{"formula": "GaAlN2", "sg": "Cm", "case": "neutral Ga vacancy (site 2 of 3), 36-atom cell, from the pure elements", "xc": "GGA-PBE", "remark": "doubtful: it includes the strain energy of another functional's geometry", "formation energy E_f [eV]": 7.24}
{"formula": "GeSi3C3Sn", "sg": "No. 156", "case": "H_i⁰, 32-atom cell, from the pure elements", "xc": "DFT-LDA", "remark": "doubtful: it includes the strain energy of another functional's geometry", "formation energy E_f [eV]": 0.13}
{"formula": "Ti2HfCN2", "sg": "No. 156", "case": "V_N⁰ (next to 3 Hf and 3 Ti), under +2.4% of biaxial strain in the (0001) plane, 24-atom cell, from the pure elements", "xc": "GGA-PBEsol", "formation energy E_f [eV]": 3.06}
{"formula": "ordered Sn0.75Ge0.25O2", "sg": "No. 10", "case": "V_O⁰ (site 1 of 4), 24-atom cell, from the pure elements", "xc": "SevenNet-l3i5+D3(BJ) (machine-learned potential)", "formation energy E_f [eV]": 4.36}
{"formula": "Ti3CoNi4Si4", "sg": "Pm", "case": "neutral Ni vacancy (site 4 of 4), 24-atom cell, from the pure elements", "xc": "r²SCAN", "remark": "doubtful: it includes the strain energy of another functional's geometry", "formation energy E_f [eV]": 2.46}
{"formula": "Si3Ge2Sn", "sg": "P3m1", "case": "neutral Ge vacancy (site 1 of 2), 24-atom cell, from the pure elements", "xc": "GGA-PBE", "remark": "doubtful: it includes the strain energy of another functional's geometry", "formation energy E_f [eV]": 1.92}
{"formula": "ordered MgIn0.5Al1.5O4", "sg": "No. 166", "case": "In_Al⁰, 28-atom cell, from the pure elements", "xc": "MACE-MPA-0 (machine-learned potential)", "formation energy E_f [eV]": 4.49}
{"formula": "LiInO2", "sg": "No. 129", "case": "Li_In⁰, under +1.5% of biaxial strain in the (001) plane (on the ordered crystal's own axes), 32-atom cell, from the pure elements", "xc": "PBEsol+D3", "remark": "doubtful: it includes the strain energy of another functional's geometry", "formation energy E_f [eV]": 2.78}
{"formula": "ordered Sn0.1Si0.4Ge0.5", "sg": "No. 8", "case": "V_Ge⁰ (site 3 of 5), 30-atom cell, from the pure elements", "xc": "GGA-PBEsol", "formation energy E_f [eV]": 1.28}
{"formula": "Ti2Ni2AlP", "sg": "No. 160", "case": "V_Ti⁰ (4-fold site), 24-atom cell, from the pure elements", "xc": "r²SCAN", "formation energy E_f [eV]": 3.50}
{"formula": "Bi6TeSe5", "sg": "No. 156", "case": "V_Se⁰ (site 5 of 5), 36-atom cell, from the pure elements", "xc": "PET-OMAD-S+D3(BJ) (machine-learned potential)", "formation energy E_f [eV]": 1.51}
{"formula": "Li3Bi", "sg": "No. 194", "case": "V_Bi⁰, 24-atom cell, Li-rich", "xc": "PBE+D3", "formation energy E_f [eV]": 0.90}
{"formula": "CsTlClI", "sg": "P4mm", "case": "neutral Cs-on-Tl antisite, 32-atom cell, from the pure elements", "xc": "MACE-MPA-0 (machine-learned potential)", "formation energy E_f [eV]": -1.54}
{"formula": "KCo2In9", "sg": "No. 191", "case": "V_In⁰ (10-fold site), 24-atom cell, from the pure elements", "xc": "PET-OMat-S (machine-learned potential)", "formation energy E_f [eV]": 0.87}
{"formula": "ordered Ge0.5Si2.5N4", "sg": "No. 6", "case": "V_Si⁰ (site 3 of 5), 28-atom cell, from the pure elements", "xc": "MACE-MPA-0 (machine-learned potential)", "formation energy E_f [eV]": 10.19}
{"formula": "NbW2MoS8", "sg": "No. 187", "case": "Nb_i⁰, 36-atom cell, from the pure elements", "xc": "PBE+D3(BJ)", "formation energy E_f [eV]": 1.29}
{"formula": "AlB2-type HfB2", "sg": "No. 191", "case": "H_i⁰, under +1.6% of biaxial strain in the (0001) plane, 24-atom cell, Hf-rich", "xc": "GGA-PBE", "remark": "doubtful: it includes the strain energy of another functional's geometry", "formation energy E_f [eV]": 1.77}
{"formula": "ordered HfPtS3.5Se0.5", "sg": "No. 1", "case": "Hf_i⁰, 24-atom cell, from the pure elements", "xc": "r²SCAN+D3(BJ)", "formation energy E_f [eV]": -2.52}
{"formula": "Si2CGe", "sg": "P-4m2", "case": "neutral C vacancy, 32-atom cell, from the pure elements", "xc": "GGA-PBE", "remark": "doubtful", "formation energy E_f [eV]": 0.37}
{"formula": "BaSi2", "sg": "No. 191", "case": "Si_i⁰, 36-atom cell, Ba-rich", "xc": "GGA-PBEsol", "formation energy E_f [eV]": 4.10}
{"formula": "LaAl2Ge2", "sg": "No. 164", "case": "V_La⁰, under -1.5% of biaxial strain in the (0001) plane, 45-atom cell, from the pure elements", "xc": "r²SCAN", "formation energy E_f [eV]": 2.68}
{"formula": "Hg2SeS", "sg": "P-4m2", "case": "neutral Hg-on-Se antisite, 32-atom cell, from the pure elements", "xc": "DFT-LDA", "formation energy E_f [eV]": 1.64}
{"formula": "ordered Hf0.5Zr0.25Ti0.25O2", "sg": "No. 6", "case": "Hf_i⁰, 24-atom cell, from the pure elements", "xc": "GGA-PBEsol", "remark": "doubtful: it includes the strain energy of another functional's geometry", "formation energy E_f [eV]": 1.57}
{"formula": "Pd2Si", "sg": "No. 62", "case": "V_Si⁰, 24-atom cell, Pd-rich", "xc": "GGA-PBE", "remark": "doubtful: it includes the strain energy of another functional's geometry", "formation energy E_f [eV]": -0.20}